Computed values

When an O atom (in C3H11HfO3Si; bonded to H and Hf; accepting an H bond from O; one of 2 alike) of the adsorbed product of the step Hf-O-H* + SiMe3(NMe2) → Hf-O-SiMe3* + HNMe2 (earlier: HfCl4 binds at O-H and loses Cl as HCl, then H2O replaces the grafted group's Cl with OH, releasing HCl (three times)) on SiO₂(101) (α-cristobalite, single SiOH: 4.9 nm⁻²) (at a coverage of 0.61/nm²) is calculated with PBEsol ΔSCF on r2SCAN+rVV10 geometries (remark: not checked against measurements; the product may have lower forms), the core-level O 1s binding-energy shift (relative to O bonded to 2 H in gaseous H2O) is -2.24 eV. We ran r2SCAN ΔSCF on an O atom (neighbours Ga at 1.86 Å (which has 4 O), Ga at 1.90 Å (4 O), Ga at 2.00 Å (5 O)) in a-InGaZnO₄ (defect-free, melt-quenched sample 4) (remark: not checked against measurements; a learned potential made the glass) and found that its core-level O 1s binding-energy shift (relative to its element's mean in the defect-free film) is 0.59 eV. When an O atom (neighbours Ga at 1.93 Å (which has 4 O), Zn at 1.94 Å (3 O), Zn at 2.00 Å (4 O), Zn at 2.16 Å (4 O); 2.61 Å from the defect) at an O vacancy (charge +2; the missing O was bonded to 2 In and 2 Zn; nearest metals Zn at 2.3 Å, In at 2.5 Å, Zn at 2.6 Å, In at 3.1 Å and In at 3.3 Å) in amorphous mixed oxide of indium, gallium and zinc in the atomic proportions 4:2:3 is calculated with r2SCAN ΔSCF (remark: not checked against measurements; a learned potential made the glass; without the cell's charged background, about 0.2 eV higher per unit of positive charge), the core-level O 1s binding-energy shift (relative to its element's mean in the defect-free film) is 0.62 eV. We ran r2SCAN ΔSCF on the V_Ti–Hᵢ pair in tetragonal SrTiO₃ (charge -3, atom: O with 1 H at 0.98 Å, 1 Ti at 2.02 Å and 4 Sr at 2.56 to 2.85 Å, 1.0 Å from the defect) (remark: such values missed their lab check) and found that its core-level O 1s binding-energy shift (relative to the same site in the perfect crystal) is 1.25 eV, its core-level O 1s binding-energy shift (relative to the mean over O's sites in the perfect crystal) is 1.24 eV, its initial-state part of the O 1s shift (relative to the same site in the perfect crystal) is 0.26 eV and its final-state (screening) part of the O 1s shift (relative to the same site in the perfect crystal) is 0.99 eV. When the point defect Cᵢ in α-Al₂O₃ [No. 167] (charge +2, atom: O with 1 C at 1.51 Å and 3 Al at 1.96 to 2.05 Å, 1.5 Å from the defect) is calculated with r2SCAN ΔSCF (remark: such values missed their lab check; metastable, as the same atoms form a lower defect), the core-level O 1s binding-energy shift (relative to the perfect crystal) is 2.58 eV, the initial-state part of the O 1s shift (relative to the perfect crystal) is 2.94 eV and the final-state (screening) part of the O 1s shift (relative to the perfect crystal) is -0.36 eV. We ran HSE06 ΔSCF on an O atom (bonded to 1 C at 1.21 Å; bonded to the added C; 3.4 Å into the amorphous SiO2 from the interface at the C face (000-1) of 4H-SiC) at interstitial C (charge 0; 2.2 Å into the amorphous SiO2 from the interface at the C face (000-1) of 4H-SiC) in a stack of SiO₂ on the {0001} faces of 4H-SiC (remark: atoms' shifts narrowly missed their lab check; one small model of the interface; atoms move off their sites) and found that its core-level O 1s binding-energy shift (relative to the same atom without the defect) is -0.45 eV. When an O atom (in CO2; bonded to C; accepting an H bond from O) of reacted CO2 (turned into CHO3 (with OH from the slab, on Hf)) on amorphous HfO₂ with 6.7 OH groups/nm² (at a coverage of 0.84/nm²) is calculated with PBEsol ΔSCF on r2SCAN+rVV10 geometries (remark: not checked against measurements; one small patch, and a learned potential made the glass; other products may be lower), the core-level O 1s binding-energy shift (relative to O bonded to C in gaseous CO2) is -5.50 eV. When an O atom (bonded to 2 Zr at 2.02 to 2.11 Å and 1 Hf at 2.13 Å; 3.2 Å from the defect's centre; 1.9 Å into the orthorhombic Hf0.5Zr0.5O2 from the interface) at an O vacancy (charge -2; 0.3 Å into the orthorhombic Hf0.5Zr0.5O2 from the interface) in a stack of o-Hf₀.₅Zr₀.₅O₂(100) on a-SiO₂ is calculated with r2SCAN ΔSCF on HSE06 geometries (remark: atoms' shifts narrowly missed their lab check; one small model of the interface; the alloy is an ordered stand-in), the core-level O 1s binding-energy shift (relative to the mean line inside the orthorhombic Hf0.5Zr0.5O2 without the defect) is -0.60 eV. We ran RPBE ΔSCF on r2SCAN+rVV10 geometries on an O atom (bonded to C, and to 2 Rh of the surface) of intact adsorbed HCHO on clean Rh(111) surface (at a coverage of 1.01/nm²) (remark: not checked against measurements) and found that its core-level O 1s binding-energy shift (relative to O bonded to C in gaseous HCHO, after adding the adsorbate-free surface's work function) is -3.93 eV. When an O atom (of a hydroxyl; neighbours In at 2.22 Å (which has 5 O), In at 2.28 Å (6 O), In at 2.42 Å (5 O); H at 0.973 Å; 0.97 Å from the defect) at interstitial H (charge +1; as a hydroxyl; nearest metals In at 2.6 Å, In at 2.8 Å, In at 2.9 Å, In at 3.0 Å and Ga at 3.1 Å) in amorphous mixed oxide of indium, gallium and zinc in the atomic proportions 2:2:1 is calculated with HSE06 ΔSCF on r2SCAN geometries (remark: a learned potential made the glass; without the cell's charged background, about 0.2 eV higher per unit of positive charge), the core-level O 1s binding-energy shift (relative to its element's mean in the defect-free film) is 1.53 eV. We ran r2SCAN ΔSCF on r2SCAN+rVV10 geometries on an O atom (in C9H17N2O3Zr; bonded to 2 O) of the adsorbed product of the step O-Zr(C5H5)(NMe2)2* + O3 → O-Zr(NMe2)2(C5H5O3)* (earlier: ZrCp(NMe2)3 binds at O-H and loses NMe2 as HNMe2) on surface-hydroxylated m-ZrO₂(-111) (4.5 OH_br/nm²) (at a coverage of 0.75/nm²) (remark: not checked against measurements; the product may have lower forms; less sure, as electrons probably drifted into a level that the hole pulls down) and found that its core-level O 1s binding-energy shift (relative to O bonded to 2 O in gaseous O3) is -8.13 eV and its final-state (screening) part of the O 1s shift (relative to O bonded to 2 O in gaseous O3) is -2.61 eV. We ran PBEsol ΔSCF on HSE06 geometries on an O atom (bonded to 2 Si at 1.61 to 1.62 Å with an angle of 117°; 2.5 Å into the amorphous SiO2 from the interface) in a stack of o-HfO₂(100) on a-SiO₂ (remark: atoms' shifts narrowly missed their lab check; one small model of the interface; includes this model's interface dipole) and found that its core-level O 1s binding-energy shift (relative to the mean line inside the orthorhombic HfO2) is 1.50 eV, its initial-state part of the O 1s shift (relative to the mean line inside the orthorhombic HfO2) is 0.05 eV and its final-state (screening) part of the O 1s shift (relative to the mean line inside the orthorhombic HfO2) is 1.45 eV. We ran PBEsol ΔSCF on HSE06 geometries on an O atom (bonded to 2 Si at 1.62 to 1.64 Å with an angle of 177°; 2.6 Å from the defect's centre; 0.2 Å into the Si from the Si/SiO2 interface at the channel's lower face) at an O vacancy (charge 0; 0.9 Å into the amorphous SiO2 from the Si/SiO2 interface at the channel's lower face) in a stack of HfO2/SiO2 on Si(001) (remark: atoms' shifts narrowly missed their lab check; one small model of the interface) and found that its core-level O 1s binding-energy shift (relative to the same atom without the defect) is -0.15 eV, its initial-state part of the O 1s shift (relative to the same atom without the defect) is -0.04 eV and its final-state (screening) part of the O 1s shift (relative to the same atom without the defect) is -0.11 eV. We ran PBEsol ΔSCF on r2SCAN geometries on the point defect V_O in HfZrO₄ [No. 7] (polar orthorhombic phase, Hf and Zr in alternate (001) planes, charge -2, on the O site with 2 Hf at 2.13 to 2.25 Å and 2 Zr at 2.13 to 2.26 Å, atom: O with 1 Hf at 2.08 Å and 2 Zr at 2.11 to 2.23 Å, 4.2 Å from the defect) (remark: such values missed their lab check) and found that its core-level O 1s binding-energy shift (relative to the same site in the perfect crystal) is -0.63 eV and its core-level O 1s binding-energy shift (relative to the mean over O's sites in the perfect crystal) is -0.85 eV. We ran PBEsol ΔSCF on HSE06 geometries on an O atom (bonded to 2 Si at 1.62 to 1.63 Å with an angle of 125°; 5.4 Å into the amorphous Si4O5N2 from the interface) in a stack of (001)Si/Si₄O₅N₂ structure (remark: atoms' shifts narrowly missed their lab check; one small model of the interface) and found that its core-level O 1s binding-energy shift (relative to the mean line inside the amorphous Si4O5N2) is -0.08 eV, its initial-state part of the O 1s shift (relative to the mean line inside the amorphous Si4O5N2) is -0.11 eV and its final-state (screening) part of the O 1s shift (relative to the mean line inside the amorphous Si4O5N2) is 0.03 eV. We ran HSE06 ΔSCF on an O atom (bonded to 2 Si at 1.64 Å with an angle of 131°; 0.6 Å into the amorphous Si2N2O from the interface) in a stack of (001)Si/Si₂N₂O structure (remark: atoms' shifts narrowly missed their lab check; one small model of the interface) and found that its core-level O 1s binding-energy shift (relative to the mean line inside the amorphous Si2N2O) is -0.30 eV.